DFT results

clean m-HfO2(-111), surface O atom (bonded to 2 Hf, and to C of the adsorbate; level with the adsorbate-free surface's top heavy atom) beside intact adsorbed Mo(CO)6, coverage 0.76 per nm² by r2SCAN+rVV10 => shortest O–Hf bond length 2.11 Å, longest O–Hf bond length 2.26 Å, surface–adsorbate O–C bond length 1.33 Å